DFT results

At the r2SCAN+rVV10 level, a slab model of the tetragonal Hf$_{0.5}$Zr$_{0.5}$O$_2$ (101) surface (P42/nmc, free-standing, 6 cation layers) (hkl referred to a 3.6×3.6×5.2 Å cell, Hf/Zr alternating planes, clean surfaces, 2 Dy substituting Hf and 1 O vacancy per 45 Å², dopants in the topmost cation layer) (remark: not checked against measurements; the doped film is only metastable) shows an energy of solution per Dy ion, bixbyite Dy$_2$O$_3$ taken up, monoclinic HfO$_2$ given off of -0.847 eV per Dy and a change in vacuum-level offset upon doping (face nearer the dopants minus far face) of -0.11 eV.